First-principles data

We ran r²SCAN+rVV10 on an epitaxial Ru film lattice-matched in plane to single-layer MoS2 (remark: this method missed its lab check on wetting) and found that its per-atom energy of deposited monolayer 1 relative to the unstrained bulk metal (negative if the film wets the substrate) is 2.45 eV, its layer-resolved formation energy per atom, ML 2, relative to unstrained bulk metal is 0.95 eV, its layer-resolved formation energy per atom, ML 3, relative to unstrained bulk metal is 0.87 eV, its change in surface free energy from the first ML at 0 K, with the metal chemical potential set to the bulk metal is 4.50 J/m² and its adsorption energy per atom of the first monolayer, free-atom reference (positive = exothermic) is 4.22 eV. We ran r²SCAN+rVV10 on Re grown pseudomorphically on the clean ZrN(100) surface (remark: this method missed its lab check on wetting) and found that its per-atom energy of deposited monolayer 1 relative to the unstrained bulk metal (negative if the film wets the substrate) is 2.84 eV, its layer-resolved formation energy per atom, ML 2, relative to unstrained bulk metal is -1.02 eV, its layer-resolved formation energy per atom, ML 3, relative to unstrained bulk metal is 0.53 eV, its change in surface free energy from the first ML at 0 K, with the metal chemical potential set to the bulk metal is 4.34 J/m² and its adsorption energy per atom of the first monolayer, free-atom reference (positive = exothermic) is 5.12 eV. When a coherent epitaxial Ti film on Pt(110) is calculated with GGA-PBEsol (remark: the same calculation in r2SCAN+rVV10 missed its lab check on wetting), the per-atom energy of deposited monolayer 1 relative to the unstrained bulk metal (negative if the film wets the substrate) is -1.94 eV, the layer-resolved formation energy per atom, ML 2, relative to unstrained bulk metal is 0.40 eV, the layer-resolved formation energy per atom, ML 3, relative to unstrained bulk metal is -0.29 eV, the change in surface free energy from the first ML at 0 K, with the metal chemical potential set to the bulk metal is -2.87 J/m², the adsorption energy per atom of the first monolayer, free-atom reference (positive = exothermic) is 7.76 eV and the E_buried − E_overlayer per film atom, for the first monolayer under the top substrate layer is -0.71 eV. We ran r²SCAN+rVV10 on a coherent epitaxial Pt film on Ir(100) (remark: this method missed its lab check on wetting) and found that its per-atom energy of deposited monolayer 1 relative to the unstrained bulk metal (negative if the film wets the substrate) is -0.54 eV, its layer-resolved formation energy per atom, ML 2, relative to unstrained bulk metal is 0.03 eV, its layer-resolved formation energy per atom, ML 3, relative to unstrained bulk metal is 0.08 eV, its change in surface free energy from the first ML at 0 K, with the metal chemical potential set to the bulk metal is -1.17 J/m², its adsorption energy per atom of the first monolayer, free-atom reference (positive = exothermic) is 6.65 eV and its E_buried − E_overlayer per film atom, for the first monolayer under the top substrate layer is 0.85 eV.